DFT results

LaAgSb2 (P4/nmm)
functional: DFT-r2SCAN
net magnetic moment μ: 0.00 μB/atom

Ag4In3 (I4/mmm)
functional: DFT-r2SCAN
net magnetic moment μ: 0.00 μB/atom

Pt2Se3 (R-3m)
functional: r2SCAN+rVV10
net magnetic moment μ: 0.00 μB/atom

Li4NCl (R-3m)
functional: DFT-r2SCAN
net magnetic moment μ: 0.00 μB/atom

Ag2CdGeS4 (I-4)
functional: DFT-r2SCAN
net magnetic moment μ: 0.00 μB/atom

SnTe3O8 (Ia-3)
functional: DFT-r2SCAN
net magnetic moment μ: 0.00 μB/atom

Hf3PN (Cmcm)
functional: DFT-r2SCAN
net magnetic moment μ: 0.00 μB/atom

HfVGe (I4/mmm)
functional: DFT-r2SCAN
net magnetic moment μ: 0.00 μB/atom

ZnSiBiSb (R3m)
functional: r2SCAN+rVV10
net magnetic moment μ: 0.00 μB/atom

Mn2SbTe (P-6m2)
functional: DFT-r2SCAN
remark: the magnetic order is undecided
net magnetic moment μ: 0.00 μB/atom

Mg2HfN2 (P-3m1)
functional: r2SCAN+rVV10
net magnetic moment μ: 0.00 μB/atom

RuO2 (P4_2/mnm)
functional: DFT-r2SCAN
net magnetic moment μ: 0.00 μB/atom

Hf4S (P2/c)
functional: DFT-r2SCAN
net magnetic moment μ: 0.00 μB/atom

CsMo3Se3 (P6_3/m)
functional: DFT-r2SCAN
net magnetic moment μ: 0.00 μB/atom

cubic Sc2O3
functional: r2SCAN+rVV10
net magnetic moment μ: 0.00 μB/atom

ScHf15Ti16Al16 (P-3m1)
functional: DFT-r2SCAN
remark: the magnetic order is undecided
net magnetic moment μ: 0.00 μB/atom

SrGeO4H2 (I-42d)
functional: DFT-HSE06
net magnetic moment μ: 0.00 μB/atom

Zn15SnSi16As16P16 (C2)
functional: HSEsol
net magnetic moment μ: 0.00 μB/atom

LiNd2RuO6 (P2_1/c)
functional: DFT-r2SCAN
remark: 4f moments left out
net magnetic moment μ: 0.00 μB/atom

TiTaSi (Fddd)
functional: revTPSS
net magnetic moment μ: 0.00 μB/atom

mullite-type Al5O6(BO3)
functional: r2SCAN+rVV10
net magnetic moment μ: 0.00 μB/atom

PbZr2TiO8 (P2)
functional: DFT-r2SCAN
net magnetic moment μ: 0.00 μB/atom

RbPbBr3 (Pnma)
functional: r2SCAN+rVV10
net magnetic moment μ: 0.00 μB/atom

ZrNbNi6 (P4/mmm)
functional: DFT-r2SCAN
net magnetic moment μ: 0.11 μB/atom